DFT results

Formula  Space group  Case  Functional  Remark  Sn impurity formation energy, referenced to bulk Sn and bulk Si [eV]
Pd2Si  P-62m  Sn on Si's site, the lowest of the inequivalent sites  optB86b-vdW on r2SCAN geometries  not checked against measurements  0.48